Computed values

Within HSE06 (relaxed in HSE06), interstitial O in amorphous In-Ga-Zn oxide (In:Ga:Zn = 2:1:3) (at a site where it rests at charge 0 as a peroxide ion, with O bonded to Zn at 2.01 Å, Zn at 2.01 Å, Zn at 2.05 Å, and O bonded to Zn at 1.92 Å, In at 2.20 Å) (remark: a learned potential made the glass; not checked against measurements, and a related check on crystals missed; the RPA puts such levels lower in energy; one site in one model) is found to have an E_CBM - E(0/−2) of 0.90 eV.

Within r2SCAN, amorphous indium gallium zinc oxide (In:Ga:Zn = 2:2:1 in atomic ratio) with interstitial hydrogen (S7 (168-atom structural model)) (remark: a learned potential made the glass; not checked against measurements; the RPA puts such levels lower in energy) is found to have a level depth E_C − ε(+1/-1) with each charge at its own most stable site (charge -1 limited to the hydride form) of -1.01 eV and a (+1/-1) charge transition level below the conduction band minimum, between the most stable site of each charge state of -0.66 eV.

Within r2SCAN, V_O defect in amorphous InGaZnO4 with a low density of 4.75 g/cm³ (S6 (168-atom structural model)) (remark: a learned potential made the glass; not checked against measurements; the RPA puts such levels lower in energy) is found to have a (+2/0) charge transition level below the conduction band minimum, between the most stable site of each charge state of -0.02 eV.

Within r2SCAN, one F atom replacing one O atom in amorphous In-Ga-Zn oxide (In:Ga:Zn atomic ratio 1:3:6) (O site, d(O–In) = 2.12, 2.29, 2.41 Å and d(O–Zn) = 2.15 Å in the defect-free structure) (remark: a learned potential made the glass; not checked against measurements; one site in one model) is found to have an E_CBM - E(+1/−1) of -0.55 eV.

Within HSE06 (relaxed in HSE06), interstitial molecular O2 in amorphous In-Ga-Zn-O with In:Ga:Zn of 1:1:4 (void-edge site that at charge 0 holds triplet O2 bound end-on to Zn, O–Zn = 2.44 Å, distal O not bonded to a metal) (remark: a learned potential made the glass; not checked against measurements, and a related check on crystals missed; one site in one model) is found to have an E_CBM - E(0/−2) of 0.71 eV, an E_CBM - E(0/−1) of 1.06 eV and an E_CBM - E(−1/−2) of 0.36 eV.

Within HISS, an O vacancy with one H inside, in amorphous InZnO (cation ratio In:Zn = 5:1) (site average) (remark: a learned potential made the glass; not checked against measurements; leaves out sites that trap nothing, so probably too deep for the whole film; some of its traps are shallow in r2SCAN, and may ionise in a larger cell) is found to have an E_CBM - E(+1/−1) of -0.80 eV and a +1/-1 defect level depth below the conduction band edge (positive = below E_C), after any hop to a lower-energy site in each charge state of -0.93 eV.

substitutional N on the O site in amorphous In-Zn-O (In:Zn = 1:2) (O site, originally CN = 4 with r(Zn–O) = 1.95, 2.03 Å and r(In–O) = 2.12, 2.51 Å) was studied in r2SCAN (remark: a learned potential made the glass; not checked against measurements, and a related check on crystals missed; the RPA puts such levels lower in energy; one site in one model; includes a lasting rearrangement of the glass), where its E_CBM - E(+1/−1) equals 0.24 eV.

Within HSE06, amorphous indium gallium zinc oxide (In:Ga:Zn = 4:2:3 in atomic ratio) with interstitial oxygen (at a site where it rests at charge 0 as a peroxide ion, with O bonded to Ga at 1.89 Å, Zn at 2.09 Å, and O bonded to Ga at 2.05 Å, Zn at 2.25 Å, In at 2.40 Å) (remark: a learned potential made the glass; not checked against measurements, and a related check on crystals missed; the RPA puts such levels lower in energy; one site in one model) is found to have an E_CBM - E(0/−2) of 0.55 eV.

N on O's site in amorphous In-Zn oxide (In:Zn = 1:1) (at an O site originally bonded to Zn at 1.93 Å, Zn at 1.95 Å, In at 2.05 Å, Zn at 2.18 Å) was studied in HISS (remark: a learned potential made the glass; not checked against measurements, and a related check on crystals missed; one site in one model), where its E_CBM - E(+1/−1) equals 0.67 eV and its E(+1/−1) - E_VBM equals 2.22 eV.

one N atom replacing one O atom in amorphous In-Ga-Zn oxide (In:Ga:Zn atomic ratio 3:2:1) (on O site, pre-defect bond distances 2.00 Å to Ga and 2.15/2.17/2.23 Å to In) was studied in HSE06 (remark: a learned potential made the glass; not checked against measurements, and a related check on crystals missed; the RPA puts such levels lower in energy; one site in one model), where its E_CBM - E(+1/−1) equals 0.77 eV.

Within DD-PBE0, substitutional F on the O site in amorphous Ga-Zn-O (Ga:Zn = 1:5) (on O site, pre-defect bond distances 1.82 Å to Ga and 1.96/2.02/2.38 Å to Zn) (remark: a learned potential made the glass; not checked against measurements; one site in one model) is found to have an E_CBM - E(+1/−1) of 0.18 eV.

Within r2SCAN, an O vacancy in amorphous In-Ga oxide (In:Ga = 1:2) (mean over sites) (remark: a learned potential made the glass; not checked against measurements; the RPA puts such levels lower in energy; some of its traps are shallow in r2SCAN, and may ionise in a larger cell) is found to have an E_CBM - E(+2/0) of -0.16 eV, a +2/0 defect level depth below the conduction band edge (positive = below E_C), after any hop to a lower-energy site in each charge state of -0.31 eV and a +2/0 transition level below the conduction band, with both charges kept at one site of 0.00 eV.

interstitial molecular O2 in amorphous In-Ga-Zn-O with In:Ga:Zn of 1:4:1 (cavity-adjacent position occupied in the 0 charge state by spin-triplet O2, both O atoms uncoordinated by metal) was studied in HSE06 (remark: a learned potential made the glass; not checked against measurements, and a related check on crystals missed; one site in one model), where its E_CBM - E(0/−2) equals 0.70 eV, its E_CBM - E(0/−1) equals 0.93 eV and its E_CBM - E(−1/−2) equals 0.47 eV.

one N atom replacing one O atom in amorphous In-Ga-Zn oxide (In:Ga:Zn atomic ratio 1:1:2) (at an O position whose bonds measured 1.84 and 1.88 Å to Ga and 1.97 Å to Zn before the defect was introduced) was studied in DD-PBE0 (remark: a learned potential made the glass; not checked against measurements, and a related check on crystals missed; one site in one model; includes a lasting rearrangement of the glass), where its E_CBM - E(+1/−1) equals 0.90 eV and its E(+1/−1) - E_VBM equals 2.60 eV.

one F atom replacing one O atom in amorphous In-Ga-Zn oxide (In:Ga:Zn atomic ratio 2:3:1) (at an O position whose bonds measured 1.84 and 1.87 Å to Ga and 2.07 Å to In before the defect was introduced) was studied in HSE06 (relaxed in HSE06) (remark: a learned potential made the glass; not checked against measurements; one site in one model; includes a lasting rearrangement of the glass; the glass itself moved as HSE06 relaxed it), where its E_CBM - E(+1/−1) equals -0.55 eV.

Within HISS, interstitial O in amorphous Ga2O3 (at a site where it rests at charge 0 as a peroxide ion, with O bonded to Ga at 1.97 Å, Ga at 2.01 Å, and O bonded to Ga at 1.88 Å, Ga at 2.12 Å) (remark: a learned potential made the glass; not checked against measurements, and a related check on crystals missed; a single hole may be bound too weakly; one site in one model) is found to have an E_CBM - E(0/−1) of 1.88 eV, an E_CBM - E(−1/−2) of 2.78 eV, an E(0/−1) - E_VBM of 2.85 eV and an E(−1/−2) - E_VBM of 1.95 eV.

a V_O filled by two H in amorphous In-Ga-Zn-O, In:Ga:Zn = 2:1:2 (site average) was studied in HISS (remark: a learned potential made the glass; not checked against measurements), where its E_CBM - E(+2/0) equals -0.43 eV and its +2/0 defect level depth below the conduction band edge (positive = below E_C), after any hop to a lower-energy site in each charge state equals -0.31 eV.

Within r2SCAN, interstitial O in amorphous In-Ga-Zn oxide (In:Ga:Zn = 3:1:1) (at a site where it rests at charge 0 as a peroxide ion, with O bonded to In at 2.16 Å, In at 2.26 Å, In at 2.42 Å, and O bonded to In at 2.23 Å, In at 2.30 Å, In at 2.35 Å) (remark: a learned potential made the glass; not checked against measurements, and a related check on crystals missed; the RPA puts such levels lower in energy; one site in one model) is found to have an E_CBM - E(0/−2) of 0.26 eV.

substitutional N on the O site in amorphous In-Zn-O (In:Zn = 2:1) (in place of an O atom that was bonded to four In atoms at 2.10, 2.18, 2.26 and 2.26 Å) was studied in HSE06 (relaxed in HSE06) (remark: a learned potential made the glass; not checked against measurements, and a related check on crystals missed; the RPA puts such levels lower in energy; one site in one model), where its E_CBM - E(+1/−1) equals 0.11 eV.

amorphous indium gallium zinc oxide (In:Ga:Zn = 4:1:1 in atomic ratio) with interstitial oxygen (at a site where it rests at charge 0 as a peroxide ion, with O bonded to Zn at 2.08 Å, In at 2.16 Å, and O bonded to In at 2.18 Å, In at 2.31 Å, Zn at 2.36 Å) was studied in r2SCAN (remark: a learned potential made the glass; not checked against measurements, and a related check on crystals missed; a single hole may be bound too weakly; one site in one model), where its E_CBM - E(0/−1) equals 0.14 eV, its E_CBM - E(−1/−2) equals 0.62 eV, its E(0/−1) - E_VBM equals 1.01 eV and its E(−1/−2) - E_VBM equals 0.53 eV.

Within HISS, interstitial oxygen in amorphous indium gallium oxide (In:Ga = 1:1) (at a site where it rests at charge 0 as a peroxide ion, with O bonded to Ga at 1.95 Å, and O bonded to Ga at 1.92 Å, Ga at 1.96 Å) (remark: a learned potential made the glass; not checked against measurements, and a related check on crystals missed; a single hole may be bound too weakly; one site in one model) is found to have an E_CBM - E(0/−1) of 1.26 eV, an E_CBM - E(−1/−2) of 1.40 eV, an E(0/−1) - E_VBM of 2.46 eV and an E(−1/−2) - E_VBM of 2.32 eV.

one F atom replacing one O atom in amorphous In-Ga-Zn oxide (In:Ga:Zn atomic ratio 3:1:2) (host O site with Ga/Zn/Zn/In neighbours originally at 1.85/2.02/2.05/2.11 Å) was studied in r2SCAN (remark: a learned potential made the glass; not checked against measurements; one site in one model; in a larger cell the conduction band may take its electrons; the ion has left its site, so it's more like an interstitial near a neutral vacancy; includes a lasting rearrangement of the glass), where its E_CBM - E(+1/−1) equals -0.88 eV.

N on O's site in amorphous In-Ga-Zn oxide (In:Ga:Zn = 1:2:1) (at an O site originally bonded to Ga at 1.85 Å, Ga at 1.86 Å, In at 2.22 Å) was studied in HISS (remark: a learned potential made the glass; not checked against measurements, and a related check on crystals missed; a single hole may be bound too weakly; one site in one model; includes a lasting rearrangement of the glass), where its E_CBM - E(+1/0) equals 1.73 eV, its E_CBM - E(0/−1) equals 1.21 eV, its E(+1/0) - E_VBM equals 2.01 eV and its E(0/−1) - E_VBM equals 2.53 eV.

Within HSE06 (relaxed in HSE06), interstitial hydrogen in amorphous indium gallium oxide (In:Ga = 3:1) (S5 (180-atom structural model)) (remark: a learned potential made the glass; not checked against measurements; the RPA puts such levels lower in energy) is found to have a level depth E_C − ε(+1/-1) with each charge at its own most stable site (charge -1 limited to the hydride form) of -1.24 eV and a (+1/-1) charge transition level below the conduction band minimum, between the most stable site of each charge state of -0.80 eV.